free-standing (011) slab of monoclinic (P21/c) Hf₀.₅Zr₀.₅O₂ with 6 cation layers, Hf and Zr ordered on alternating planes, unpassivated by PBEsol on r²SCAN+rVV10 geometries (remark: not checked against measurements) => specific surface energy (mean of both faces) 1.55 J/m2, E_rel (reference: bulk monoclinic P21/c) 607.6 meV per cation, size of the vacuum-level shift from one face to the other 0.00 eV